First-principles data

LAK run on indium aluminum phosphide (In₂AlP₃) (P3m1), neutral F interstitial, 24-atom supercell, elemental reference states (remark: doubtful: it includes the strain energy of another functional's geometry) finished: formation energy E_f = -2.51 eV
r2SCAN meta-GGA run on Ni7Ag (Fm-3m), neutral Ag-on-Ni antisite (next to 2 Ag and 10 Ni), 32-atom cell, Ni-rich finished: formation energy E_f = -0.56 eV
DFT (PBEsol) run on ordered Ba₀.₅Sr₀.₅TiO₃ (R3m), neutral Ti vacancy defect (site 1 of 2), 30-atom supercell, elemental reference states finished: formation energy E_f = 15.05 eV
PET-MAD-S 1.6 (machine-learned potential) run on rock-salt lead telluride, neutral Te on the Pb site, 32-site supercell, μ_Te at the Te-rich limit finished: formation energy E_f = 1.00 eV
DFT (PBE) run on Co2NiSi6 (P-3m1), neutral Si-on-Co antisite, 36-atom cell, from the pure elements (remark: doubtful: it includes the strain energy of another functional's geometry) finished: formation energy E_f = 3.28 eV
r2SCAN meta-GGA run on scandium aluminum oxide (ScAl₃O₆) (Cm), neutral O vacancy defect (next to 2 Al and 1 Sc), 30-atom supercell, elemental reference states finished: formation energy E_f = 6.81 eV
DFT (PBEsol) run on strontium sulfite (P2₁/m), neutral Li interstitial, 30-atom supercell, elemental reference states finished: formation energy E_f = 1.49 eV
SevenNet-0 (machine-learned potential) run on lutetium fluoride (P3̄c1), neutral F vacancy defect (next to 6 F and 3 Lu), 24-site supercell, μ_F at the F-rich limit finished: formation energy E_f = 5.03 eV
PET-OMat-S (machine-learned potential) run on tetragonal perovskite barium titanate, neutral Ba vacancy defect, 40-atom supercell, elemental reference states finished: formation energy E_f = 7.93 eV
DFT (PBEsol) run on Si₄GeC₃ (P4̄3m), neutral Si vacancy defect, 32-atom supercell, elemental reference states (remark: doubtful) finished: formation energy E_f = 1.39 eV
r2SCAN+D3(BJ) run on Mg2Sn3O8 (P63mc), neutral O vacancy (next to 3 Sn), 26-atom cell, from the pure elements (remark: doubtful: it includes the strain energy of another functional's geometry) finished: formation energy E_f = 4.59 eV
DFT (PBEsol) run on ordered In₀.₅Ga₀.₅As (P3m1), neutral Ga on the In site, 36-atom supercell, elemental reference states finished: formation energy E_f = -0.30 eV
DFT (PBEsol) run on half-Heusler YAuSn (F4̄3m), neutral Sn on the Au site, 24-atom supercell, elemental reference states finished: formation energy E_f = 2.95 eV
r2SCAN meta-GGA run on K₆Si₂O₇ (P2₁/c), neutral O vacancy defect (site 4 of 4), 30-atom supercell, elemental reference states finished: formation energy E_f = 6.18 eV
r2SCAN+rVV10 run on D022 zirconium trialuminide, neutral Al vacancy defect (site 2 of 2), 36-site supercell, μ_Al at the Al-rich limit (remark: doubtful: it includes the strain energy of another functional's geometry) finished: formation energy E_f = 2.64 eV
PET-OMat-S+D3(BJ) (machine-learned potential) run on SnGeSiN₄ (Cm), neutral Ge vacancy defect (6-fold site), 28-atom supercell, elemental reference states finished: formation energy E_f = 6.30 eV
DFT (PBEsol) run on low quartz (silica), neutral Li interstitial, 27-site supercell, μ_O at the O-rich limit finished: formation energy E_f = 1.32 eV
SevenNet-l3i5 (machine-learned potential) run on Hf2Zr2CN3 (P-3m1), neutral Zr vacancy, 32-atom cell, from the pure elements finished: formation energy E_f = 4.00 eV
DFT (PBEsol) run on MgNSe3, neutral Mg vacancy in a sheet, 30-atom cell, from the pure elements finished: formation energy E_f = 3.14 eV
revPBE run on Mg7Al (P-6m2), neutral Al vacancy, 48-atom cell, Al-rich (remark: doubtful) finished: formation energy E_f = 0.62 eV
DFT (PBE) run on titanium iron boride (TiFeB₂) (Pmn2₁), neutral B vacancy defect (9-fold site), 32-atom supercell, elemental reference states (remark: not the ground state) finished: formation energy E_f = 2.27 eV
DFT (PBEsol) run on MoGeSi (Pnma), neutral H interstitial, 24-atom supercell, elemental reference states finished: formation energy E_f = 0.59 eV
MACE-MPA-0 (machine-learned potential) run on Al₃AsSb₂ (Cm), neutral Sb vacancy defect, 30-atom supercell, elemental reference states finished: formation energy E_f = 2.82 eV
PET-OMat-S (machine-learned potential) run on LiMnAs (P4/nmm), neutral As-on-Mn antisite, 24-atom cell, from the pure elements finished: formation energy E_f = 1.21 eV